BaNCSCl (space group P21/m), (010) surface, 4.6 Å film
functional: PBE0@PBE
valence band maximum below the vacuum level: 7.57 eV

wurtzite MgTe, neutral vacancy on the Mg sublattice, 36-atom cell
functional: r²SCAN
calculated largest energy gap near the Fermi level: 2.770 eV
calculated gap between the highest occupied and lowest unoccupied levels: 0.000 eV
lab value: undoped MgTe (β, wurtzite, P63mc): band gap = 3.49 eV (direct)